First-principles data

Compound, Symmetry, Case, Method, Result
SnPbTe2 (010), "C2/m, No. 12", slab thickness = 6.9 Å, PBE, computed E_gap 0.00 eV
Ga2PN, "P-4m2, No. 115", -, PBEsol, computed E_gap 0.00 eV
Hf4SnSrBa2O12, "I4/mmm, No. 139", -, PBE, one-third of the trace of the high-frequency dielectric tensor 5.130; zero-frequency electronic refractive index (directional average) 2.265; signed birefringence (nε − nω) -0.018
SnSiGe2 (010), "Fmm2, No. 42", 14.8-Å-thick slab passivated with hydrogen, PBEsol, electron affinity χ 4.06 eV
Mo4S5SeTe2, "Cm, No. 8", "two-dimensional (2D) nanosheet, 1 ML", PBE0@PBE, computed E_gap 2.58 eV
Ta2HfGe4Si2, "P2, No. 3", -, PET-OMat-S (machine-learned potential), bulk modulus B 149 GPa
GeSb2S2Te2, R3m, "sheet, 1 layer", rev-vdW-DF2, mean NN distance 2.801 Å; thickness t measured between outermost atomic centres 10.55 Å; length of lattice vector a 4.036 Å
ε-triiron nitride, -, "S dopant on a N site (SN), 1 of 6 replaced", PBEsol, density of states within about 0.4 eV of the Fermi energy 0.960 states/eV per atom; spin polarisation in the vicinity of the Fermi level -41.38 %; net spin magnetic moment per cell 34.67 μ_B; largest local magnetic moment (spin contribution) 1.993 μ_B
LiGe, I41/a, "(110) surface, 10.5 Å film", PBE, mean NN distance 2.643 Å; film thickness measured between the outermost atomic centers 9.519 Å; minimum atomic pair distance r_min 2.484 Å
NbSi3C4 (11-20), "R3m, No. 160", slab thickness = 6.3 Å, PBEsol, electron affinity χ 4.34 eV
MnP-type platinum monogermanide (001), "Pnma, No. 62", slab thickness = 12.2 Å, PBEsol, E_surf 1.39 J/m2
diamond cubic silicon (001), "Fd-3m, No. 227", 6.8-Å-thick slab passivated with hydrogen, SCAN, ionization energy 5.54 eV